With r2SCAN, we obtain for Zr5NbC3 (C2/m) a bulk modulus of 174 GPa. With r2SCAN+rVV10, we obtain for R-3m RbLuS2(10-14) on Pm-3m BaSnO3(110) a work of separation of 0.855 J/m², a shortest distance across of 2.16 Å and an interface dipole of -0.105 eV. With r2SCAN+rVV10, we obtain for R-3 MgPSe3(0001) on P63/mmc WSe2(0001) a work of separation of 0.270 J/m², a shortest distance across of 3.64 Å and an interface dipole of -0.00797 eV. With r2SCAN+rVV10 with HSE06 band edges, we obtain for the monoclinic TaON (11-1)/cubic KHgF3 (100) interface a valence offset (film less substrate) of 1.15 eV and a conduction offset (film less substrate) of 2.06 eV. Calculations on face-centered cubic Al (110)/tetragonal La2O2Te (103) with r2SCAN+rVV10 with HSE06 band edges (remark: this method failed a lab check: a barrier's change between two metals on one substrate) yield an electron barrier of 0.902 eV and a hole barrier of 1.72 eV. With r2SCAN, we obtain for La2TiO5 (Pnma) a work of adhesion to Pd(001) by r2SCAN of 0.83 J/m², an energy of the interface with Pd(001) by r2SCAN of 1.58 J/m² and a wetting ratio with Pd(001) by r2SCAN of 0.24. Calculations on the cubic RbF (100)/hexagonal MoSe2 (0001) interface with r2SCAN+rVV10 with HSE06 band edges yield a valence offset (film less substrate) of -2.54 eV and a conduction offset (film less substrate) of 3.80 eV. Calculations on monoclinic Nb6C5 (11-1)/orthorhombic BaPdS2 (110) with r2SCAN+rVV10 with HSE06 band edges (remark: this method failed a lab check: a barrier's change between two metals on one substrate) yield an electron barrier of 0.000335 eV and a hole barrier of 1.20 eV. Calculations on face-centered cubic Pt (100) on top of cubic Ir (100), fit 3 with r2SCAN+rVV10 yield a work of separation of 5.96 J/m², a shortest distance across of 2.74 Å and a contact potential of 0.154 eV. With r2SCAN+rVV10, we obtain for rhombohedral CaCN2 (01-12) on top of B1 LiF (100) a work of separation of 0.566 J/m², a shortest distance across of 2.19 Å and an interface dipole of 0.231 eV. Calculations on hexagonal SrAg5 (10-10)/hexagonal MoS2 (0001), fit 2 with r2SCAN+rVV10 with HSE06 band edges (remark: this method failed a lab check: a barrier's change between two metals on one substrate) yield an electron barrier of 0.445 eV and a hole barrier of 1.00 eV. Calculations on tetragonal SrNb4O6 (001)/tetragonal KGa3 (112) with r2SCAN+rVV10 with HSE06 band edges (remark: this method failed a lab check: a barrier's change between two metals on one substrate) yield an electron barrier of 0.582 eV and a hole barrier of -0.0631 eV. Calculations on P-1 HfZrO4(101) [baddeleyite (-101)] on Fm-3m NaBr(100) with r2SCAN+rVV10 with HSE06 band edges yield a valence offset (film less substrate) of -0.166 eV and a conduction offset (film less substrate) of -0.136 eV. With r2SCAN+rVV10, we obtain for cubic Mo3Ge (111) on top of face-centered cubic Ac (111) a work of separation of 2.95 J/m², a shortest distance across of 3.00 Å and a contact potential of 1.34 eV. Calculations on chalcopyrite AgAlTe2 (101) on top of cubic HfO2 (111) with r2SCAN+rVV10 yield a work of separation of 0.584 J/m², a shortest distance across of 1.70 Å and an interface dipole of 0.730 eV. Calculations on hexagonal Mg (0001)/cubic SiC2N4 (100), fit 3 with r2SCAN+rVV10 with HSE06 band edges (remark: this method failed a lab check: a barrier's change between two metals on one substrate) yield an electron barrier of 2.51 eV and a hole barrier of 3.06 eV. Calculations on the cubic RuGe (110)/cubic Ca3BiN (110) interface with r2SCAN+rVV10 with HSE06 band edges yield a valence offset (film less substrate) of -0.0274 eV and a conduction offset (film less substrate) of -0.186 eV. Calculations on P-6m2 NbN(10-10) on I-42d CdGeAs2(100) with r2SCAN+rVV10 yield a shortest distance across of 1.91 Å and an interface dipole of 0.930 eV. With r2SCAN+rVV10 with HSE06 band edges, we obtain for the cubic SrTiO3 (110)/orthorhombic Au2O3 (110) interface, fit 2 a valence offset (film less substrate) of 0.187 eV and a conduction offset (film less substrate) of 1.02 eV. With r2SCAN+rVV10 with HSE06 band edges, we obtain for the cubic Cs2TeBr6 (111)/cubic GaAs (111)B interface a valence offset (film less substrate) of -1.00 eV and a conduction offset (film less substrate) of 0.127 eV. With r2SCAN+rVV10 with HSE06 band edges, we obtain for the tetragonal BaMoO4 (001)/tetragonal AgLaOS (001) interface a valence offset (film less substrate) of -3.47 eV and a conduction offset (film less substrate) of -0.335 eV. With r2SCAN+rVV10 with HSE06 band edges, we obtain for the orthorhombic Ca3VN3 (100)/orthorhombic ScAlN2 (010) [wurtzite (10-10)] interface a valence offset (film less substrate) of 1.48 eV and a conduction offset (film less substrate) of -0.821 eV. With r2SCAN+rVV10 with HSE06 band edges, we obtain for 3C-Ag (100)/PbFCl-type LaSF (001) (remark: this method failed a lab check: a barrier's change between two metals on one substrate) an electron barrier of -0.0650 eV and a hole barrier of 2.42 eV. Calculations on the cubic ZnS (110)/tetragonal Bi2O2Se (103) interface with r2SCAN+rVV10 with HSE06 band edges yield a valence offset (film less substrate) of -0.555 eV and a conduction offset (film less substrate) of 1.90 eV.